{"compound": "Ba3AgSi5", "space_group": "P-62m", "method": "DFT (r2SCAN)", "shear modulus G [GPa]": 43, "E-modulus [GPa]": 104}
{"compound": "NaClO4", "space_group": "P3121", "method": "DFT-PBE", "shear modulus G [GPa]": 6.7, "E-modulus [GPa]": 17}
{"compound": "WB", "space_group": "Fm-3m", "method": "DFT (r2SCAN)", "shear modulus G [GPa]": 189, "E-modulus [GPa]": 474, "expt.": "WB (β, orthorhombic Bf CrB-type, Cmcm): Young's modulus 608 GPa"}
{"compound": "PbIBr", "space_group": "Pnma", "method": "r2SCAN+rVV10", "shear modulus G [GPa]": 11, "E-modulus [GPa]": 27}
{"compound": "SrB2O4", "space_group": "C2/c", "method": "DFT (r2SCAN)", "shear modulus G [GPa]": 37, "E-modulus [GPa]": 96}
{"compound": "LuTi2B2O", "space_group": "Cmmm", "method": "DFT-PBE", "shear modulus G [GPa]": 155.1, "E-modulus [GPa]": 365}
{"compound": "Ir2SbAsTe2", "space_group": "P21", "method": "DFT (r2SCAN)", "shear modulus G [GPa]": 93, "E-modulus [GPa]": 229}
{"compound": "K2NiF4-type Ba2ZrS4", "method": "DFT (r2SCAN)", "shear modulus G [GPa]": 31, "E-modulus [GPa]": 80}
{"compound": "Y2AuIn", "space_group": "Fm-3m", "method": "DFT-PBE", "shear modulus G [GPa]": 26.7, "E-modulus [GPa]": 71}
{"compound": "TiTaGaC", "space_group": "R3m", "method": "DFT (r2SCAN)", "shear modulus G [GPa]": 102, "E-modulus [GPa]": 257}
{"compound": "ZrGeP", "space_group": "P4/nmm", "method": "DFT (r2SCAN)", "shear modulus G [GPa]": 54, "E-modulus [GPa]": 142}
{"compound": "TiRe2Os", "space_group": "F-43m", "system": "NSP calculation", "method": "DFT (r2SCAN)", "shear modulus G [GPa]": 115, "E-modulus [GPa]": 308}